N on O's site next to Sb on Sn's site in rutile SnO2 (P42/mnm) (charge +1, spin 1/2, about Cs symmetry, nucleus: Sn with 6 O at 2.05 to 2.09 Å, 4.71 Å from the atom with the most spin) was studied in r²SCAN on HSE06 geometries (remark: the isotropic part lacks core polarization), where its a_iso(¹¹⁹Sn) equals 22.1 MHz and its anisotropic ¹¹⁹Sn hyperfine coupling constant b (A∥ = a + 2b) equals 0.70 MHz.
A complex of a Fe atom occupying a Ga lattice site and a Sn atom occupying a Ga lattice site in monoclinic gallia (charge +1, spin 5/2, on the Ga site with 6 O at a mean 2.00 Å and the Ga site with 6 O at a mean 2.00 Å, about C1 symmetry, nucleus: Sn with 6 O at 2.01 to 2.10 Å, part of the defect, 3.19 Å from the atom with the most spin) was studied in DFT-HSE06 (remark: the isotropic part lacks core polarization), where its a_iso(¹¹⁹Sn) equals 2.31 MHz and its anisotropic ¹¹⁹Sn hyperfine coupling constant b (A∥ = a + 2b) equals -0.81 MHz.
La on Hf's site next to Sn on Hf's site in monoclinic HfO2 (P21/c) (charge 0, spin 1/2, about C1 symmetry, nucleus: Sn with 6 O at 2.00 to 2.13 Å, part of the defect, 2.79 Å from the atom with the most spin) was studied in PBEsol on HSE06 geometries (remark: the isotropic part lacks core polarization), where its a_iso(¹¹⁹Sn) equals 70.9 MHz and its anisotropic ¹¹⁹Sn hyperfine coupling constant b (A∥ = a + 2b) equals 2.31 MHz.